ωB97X-D3(BJ) predicts that the transition state of the gas-phase protolysis Al(CH3CH(CH3)O)(CH3)2 + HI → Al(CH3CH(CH3)O)(CH3)I + CH4 (singlet path) has a r_H–C (forming bond) of 1.70 Å and a Mayer bond order of the developing hydrogen–carbon bond of 0.17. ωB97X-D3(BJ) gives the first-order saddle point on the gas-phase protolysis pathway from In(CH₃O)(CH₃)₂ + CH₃OH to In(CH₃O)₂(CH₃) + CH₄ (singlet path) a r_H–C (forming bond) of 1.42 Å and a Mayer bond order of the developing hydrogen–carbon bond of 0.49. ωB97X-D3(BJ) predicts that the pre-reaction complex of the gas-phase protolysis Sn(CH₃O)₃(CH₃) + CH₃OH → Sn(CH₃O)₄ + CH₄ (singlet) has a d(H–C) for the bond formed by the reaction of 3.58 Å and a MBO of the H–C bond that forms in the reaction of 0.00. ωB97X-D3(BJ) gives the saddle point of the gas-phase Ga(C₂H₅)₃ + CH₃C(O)OH → Ga(CH₃C(O)O)(C₂H₅)₂ + C₂H₆ protolysis step (singlet path) a r_H–C (forming bond) of 1.45 Å and a Mayer bond order of the developing hydrogen–carbon bond of 0.40.